Computed values

| Formula | Space group | Case | Method | Computed energy gap [eV] | lab value |
|---|---|---|---|---|---|
| (101)-oriented PtS-type PtO surface | - | 10.7 Å thick | HSE | 0.0 | PtO (phase not stated): band gap = 1.3 eV (anodic passive film on the metal) |
| Sr2TiSnO6 | Fm-3m, no. 225 | - | HSE | 4.6 | - |
| Zn2SSe | R3m | (11-20) surface, 3.9 Å film | RPBE | 3.0 | - |
| BiSbSeTe2 | P2/m, no. 10 | - | HSE | 0.5 | - |